Computed values

HSE06 on r2SCAN geometries run on a-InGaZnO₄ model prepared by cooling at 270 K/ps, In atom (bonded to 4 O at 2.02 to 2.13 Å), quenched structure 1, no defects (remark: such values missed their lab check, which had only other elements; a learned potential made the glass) finished: quadrupole coupling C_Q of ¹¹⁵In = -214 MHz